DFT results

Within DFT-PBEsol, tetragonal NbVMo2 (#123) (remark: without LO-TO splitting) is found to have a highest zone-center phonon of 284 cm-1. orthorhombic InGaAsSb (#31) was studied in DFT-PBEsol (remark: without LO-TO splitting), where its highest zone-center phonon equals 245 cm-1. Within PET-MAD-S 1.6 (machine-learned potential), monoclinic Mg2La2Ag2Si3Ge (#5) (remark: without LO-TO splitting) is found to have a highest zone-center phonon of 384 cm-1. Within MACE-MPA-0 (machine-learned potential), cubic Ta3Rh (#225) (remark: without LO-TO splitting) is found to have a highest zone-center phonon of 158 cm-1. Within WC, rhombohedral BaIr2Pd (#160) is found to have a calculated band gap of 0.0 eV. monoclinic Mg2TaN3 (#15) was studied in DFT-PBEsol, where its electron effective mass equals 0.58 m_e. hexagonal LiBa2AgP2 (#187) was studied in DFT-PBEsol (remark: doubtful), where its static dielectric constant equals 27. Within DFT-HSE06, CsCl-type RuAl (+1% biaxial strain in the (110) plane) is found to have a density of states within about 0.2 eV of the Fermi level of 0.641 states/eV per atom and a mean Fermi velocity of 6.602 10⁵ m/s.